B2NP (P-6m2, No. 187) / GFN1-xTB (tight binding) (remark: doubtful: it relaxed to a cell whose proportions differ from the given one's by over 8%) / C44: 3.61 GPa